When Cu2ZnO4 (space group Fd-3m, #227) is calculated with HSE12s, the magnetization M is 0.57 μB/atom.